calcium-doped ZnS, rocksalt phase, doping level 33.3% of cation sites, zero pressure, one Zn32Ca16S48 SQS | r²SCAN+rVV10 (remark: the same calculation in HSE06 missed its lab check) | calculated bandgap energy (counting any defect levels): 2.19 eV
a-HfO2 with OH coverage of 6.7 nm⁻², Cl atom (in Cl5W; bonded to W; Cl-W 2.34 Å) of reacted WCl6 (split into Cl5W (on Hf and O) and Cl (on Hf)), at a coverage of 0.84/nm² | HSE06 ΔSCF on r²SCAN+rVV10 geometries (remark: not checked against measurements; one small patch, and a learned potential made the glass; other products may be lower; less sure, as electrons probably drifted into a level that the hole pulls down) | Cl 2p3/2 binding energy shift relative to Cl bonded to W in gas-phase WCl6: -2.27 eV
product complex of the gas-phase abstraction SiH(N(CH3)2)3 + O → Si(N(CH3)2)3 + OH, multiplicity = 3 | PW6B95-D3(BJ)//ωB97X-D3(BJ) (remark: not checked against measurements) | enthalpy at 298 K with respect to the infinitely separated reactants: -59.4 kJ/mol
GaAl3P4 in P-43m, Pt on Ga's site, an ordered alloy | r²SCAN (remark: this charge state isn't settled) | Bader charge on Pt for defect charge state q = +1: -0.25 e | Bader charge on Pt for defect charge state q = 0: -0.22 e | Bader charge on Pt for defect charge state q = -1: -0.29 e
NH3-assisted hydrolysis of the Si-H bond in SiH(GeH3)2-H, a SiGe cluster model, in water, 3 extra explicit H2O, [etchant] = 1 M, associative pathway | ωB97M-V/C-PCM//B3LYP-D4 (remark: this method missed its lab check; in ωB97M-V/SMD it lies below a neighboring minimum, so is no barrier from that side) | G_rel of the 3rd TS (H transfer, T = 25 °C, zero at separated reactants): 105.6 kJ/mol
etch reaction of SiHF2-SiH3 with NH4⁺/F⁻ (silicon cluster model, Si-Si bond breaking, aqueous), associative mechanism, 3 additional explicit waters, preformed etchant complex at 1 mol/L | PBE0-D3(BJ)/SMD//B3LYP-D4 (remark: this method missed its lab check) | Gibbs free energy of activation ΔG‡ at 25 °C for the greatest climb from the reactants or any previously reached minimum (whether or not on the path): 78.0 kJ/mol | log10(k_Eyring/s⁻¹) per bond at 25 °C with 1 mol/L pre-associated etchant: -0.9
amorphous In-Zn oxide (In:Zn = 2:1), O atom (of a hydroxyl; neighbours Zn at 2.00 Å (which has 4 O), In at 2.32 Å (6 O), In at 2.46 Å (6 O); H at 0.969 Å; 0.97 Å from the defect) at an O vacancy holding two H (charge +2; as one H on metal and a hydroxyl; the missing O was bonded to 1 In and 2 Zn; nearest metals Zn at 1.7 Å, In at 2.1 Å, Zn at 2.5 Å, In at 3.4 Å and In at 3.5 Å) | LAK on r²SCAN geometries (remark: such values missed their lab check; a learned potential made the glass) | ¹⁷O quadrupolar coupling constant C_Q: -6.45 MHz | quadrupolar asymmetry: 0.37
fluorite calcium fluoride, native F interstitial adjacent to O incorporated on the F sublattice (F(i)–O(F)), charge 0, atom: F with 1 O at 1.48 Å and 3 Ca at 2.46 to 2.47 Å, part of the defect | HSE06 ΔSCF on r²SCAN geometries (remark: such values missed their lab check, which had only other elements; the ground state's spin is unsure) | F 1s core-level shift relative to the perfect crystal: 2.59 eV
Ruddlesden-Popper Ba4Hf3O10, (001) film at -2% biaxial strain, space group Cmce, the ideal Ruddlesden-Popper cell's axes a ≤ b | DFT-LDA (remark: the same calculation in r2SCAN+rVV10 missed its lab check; r2SCAN+rVV10 missed a lab check of how strain shifts anatase's soft mode) | ω_soft (E ∥ a): 207 cm-1 | frequency of the soft mode polarized along b: 207 cm-1 | frequency of the c-polarised soft phonon: 140 cm-1 | soft-mode share of the a-axis lattice permittivity: 0.18 | soft-mode fraction of the ionic dielectric constant along b: 0.18 | fractional soft-mode contribution to ε_ion along c: 0.16
Zn interstitial in a-SrTiO3, Fermi energy at midgap | r²SCAN (remark: not checked against measurements; a learned potential made the glass) | thermodynamically stable charge state: 2 e
Zn-doped Σ7 (111) twist grain boundary in fcc Cu, dopant on Cu site, 2.58 dopant atoms/nm² | r²SCAN + Landauer transport (remark: this method missed its lab check on pure metals' clean boundaries; the solute changed the boundary's structure; may not be converged) | increase in resistance-area product over the clean boundary: 0 fΩ m² | Sharvin-corrected specific resistance: 0.104 fΩ m² | mean electron reflection probability: 10.4 % | Landauer conductance per unit area: 1.000 ×10¹⁵ S/m²
sinoite (disilicon dinitride oxide), Sc incorporated on the Si sublattice (Sc(Si)), charge 0, spin 1/2, about C1 symmetry, nucleus: O with 2 Si at 1.62 to 1.64 Å, 2.7 Å from the atom with the most spin | HSE | ¹⁷O A_iso: -5.04 MHz | anisotropic ¹⁷O hyperfine coupling constant b (A∥ = a + 2b): -5.31 MHz | ¹⁷O quadrupole coupling constant: -5.47 MHz | η_EFG: 0.22 | spin density integrated over the atom's Voronoi cell: 0.028 electrons | l = 0 projected spin population in the atom's PAW sphere: 0.001 electrons